amorphous InGaZnO4 with 6.9 OH per nm², intact adsorbed InCl3, coverage 0.86 per nm² | r2SCAN on r2SCAN+rVV10 geometries (remark: one small patch, and a learned potential made the glass; the surface is metastable, as it has a lower form; partly dissociated, with a bond stretched by over 18%; a bond of the surface opens) | ΔE_vac (adsorbate-covered minus adsorbate-free surface): 0.66 eV